Computed values

r2SCAN on r2SCAN+rVV10 geometries gives the reaction Si-O + NH3 → Si-NH2 + H-O of one molecule with one Si-O bond in amorphous phase of SiO2 (at one 1.63 Å bond picked as typical, with the attacked Si bonded to 4 O, and the leaving O to 2 Si at an angle of 125° to the bond) (remark: not checked against measurements; a learned potential made the glass) an energy of the molecule beside the bond before it reacts (relative to the free gas and the empty glass) of -0.07 eV.
r2SCAN+rVV10 predicts that the reaction Si-O + NH3 → Si-NH2 + H-O of one molecule with one Si-O bond in amorphous Si28B6P4O75 (BPSG, 3 B : 2 P : 14 Si) (at one 1.61 Å bond picked as typical, with the attacked Si bonded to 4 O, and the leaving O to 2 Si at an angle of 139° to the bond) (remark: not checked against measurements; the glass is a bond-switching model) has an energy of the molecule beside the bond before it reacts (relative to the free gas and the empty glass) of -0.51 eV.
PBE0-D3(BJ) on r2SCAN+rVV10 geometries gives the reaction Si-CH3 + H2 → Si-H + CH4 of one molecule with one Si-CH3 bond in hydrogenated amorphous silicon-carbon alloy (a-SiC:H) with 42 at.% H (model composition Si40C44H60) (at one 1.88 Å bond picked for a low transition state and for a low product, with the attacked Si bonded to 2 C and 2 Si, and the leaving C to 3 H and 1 Si at angles of 108°, 109° and 114° to the bond) (remark: not checked against measurements; the glass is a bond-switching model) an energy of the molecule beside the bond before it reacts (relative to the free gas and the empty glass) of 0.47 eV.
rev-vdW-DF2 on r2SCAN+rVV10 geometries predicts that the reaction Si-O + HCl → Si-Cl + H-O of one molecule with one Si-O bond in P-doped amorphous SiO2 (PSG) with eight Si atoms for every P atom (simulation cell Si32P4O74) (at one 1.63 Å bond picked for a low transition state, with the attacked Si bonded to 4 O, and the leaving O to 2 Si at an angle of 137° to the bond) (remark: not checked against measurements; the glass is a bond-switching model) has an energy of the molecule beside the bond before it reacts (relative to the free gas and the empty glass) of -0.38 eV.
PBE0-D3(BJ) on r2SCAN+rVV10 geometries gives the reaction Si-N + H2 → Si-H + H-N of one molecule with one Si-N bond in a-SiCN:H with 39 at.% H (modeled as Si36N22C28H54) (at one 1.79 Å bond picked for a low transition state, with the attacked Si bonded to 1 N and 3 C, and the leaving N to 3 Si at angles of 106° and 115° to the bond) (remark: not checked against measurements; the glass is a bond-switching model) an energy of the molecule beside the bond before it reacts (relative to the free gas and the empty glass) of -0.12 eV.
r2SCAN+rVV10 predicts that the reaction Si-O + H2O → Si-OH + H-O of one molecule with one Si-O bond in amorphous Na2Si2O5 (at one 1.56 Å bond picked as typical, with the attacked Si bonded to 4 O, and the leaving O to 1 Si and 3 Na at angles of 112°, 113° and 144° to the bond) (remark: not checked against measurements; a learned potential made the glass; other bonds change too; the search is unsure in glasses with a metal; includes a lasting rearrangement of the glass) has an energy of the molecule beside the bond before it reacts (relative to the free gas and the empty glass) of -0.51 eV.
rev-vdW-DF2 on r2SCAN+rVV10 geometries predicts that the reaction Si-O + H2O → Si-OH + H-O of one molecule with one Si-O bond in amorphous phase of CaMgSi2O6 (at one 1.62 Å bond picked as typical, with the attacked Si bonded to 4 O, and the leaving O to 1 Si and 2 Ca at angles of 94° and 108° to the bond) (remark: not checked against measurements; a learned potential made the glass; other bonds change too; the search is unsure in glasses with a metal) has an energy of the molecule beside the bond before it reacts (relative to the free gas and the empty glass) of 0.30 eV.
r2SCAN on r2SCAN+rVV10 geometries predicts that the reaction Si-O + HCl → Si-Cl + H-O of one molecule with one Si-O bond in amorphous SiO2 with one OH group to six Si (modelled as Si36O75H6) (at one 1.64 Å bond picked for a low transition state, with the attacked Si bonded to 4 O, and the leaving O to 2 Si at an angle of 125° to the bond) (remark: not checked against measurements; the glass is a bond-switching model) has an energy of the molecule beside the bond before it reacts (relative to the free gas and the empty glass) of -0.18 eV.
PBE0-D3(BJ) on r2SCAN+rVV10 geometries predicts that the reaction La-O + H2O → La-OH + H-O of one molecule with one La-O bond in amorphous phase of La2Si2O7 (at one 2.16 Å bond picked for a low transition state, with the attacked La bonded to 6 O, and the leaving O to 3 La at angles of 127° and 138° to the bond) (remark: not checked against measurements; a learned potential made the glass; other bonds change too; the search is unsure in glasses with a metal) has an energy of the molecule beside the bond before it reacts (relative to the free gas and the empty glass) of -1.29 eV.
r2SCAN on r2SCAN+rVV10 geometries predicts that the reaction Si-N + H2 → Si-H + H-N of one molecule with one Si-N bond in hydrogenated amorphous silicon nitride (SiN:H) with 20% H (modelled as Si44N62H26) (at one 1.88 Å bond picked for a low transition state, with the attacked Si bonded to 4 N, and the leaving N to 3 Si at angles of 119° and 129° to the bond) (remark: not checked against measurements; the glass is a bond-switching model; counted from a lower form of the glass) has an energy of the molecule beside the bond before it reacts (relative to the free gas and the empty glass) of 0.40 eV.
r2SCAN on r2SCAN+rVV10 geometries gives the reaction Ge-O + H2O → Ge-OH + H-O of one molecule with one Ge-O bond in amorphous phase of GeO2 (at one 1.76 Å bond picked as typical, with the attacked Ge bonded to 4 O, and the leaving O to 2 Ge at an angle of 126° to the bond) (remark: not checked against measurements; a learned potential made the glass; other bonds change too) an energy of the molecule beside the bond before it reacts (relative to the free gas and the empty glass) of -0.52 eV.
r2SCAN+rVV10 gives the reaction Si-O + NH3 → Si-NH2 + H-O of one molecule with one Si-O bond in amorphous silicon oxycarbide with 9% C and no H (modelled as Si42C10O64) (at one 1.66 Å bond picked as typical, with the attacked Si bonded to 3 O and 1 C, and the leaving O to 2 Si at an angle of 129° to the bond) (remark: not checked against measurements; the glass is a bond-switching model; other bonds change too) an energy of the molecule beside the bond before it reacts (relative to the free gas and the empty glass) of -0.67 eV.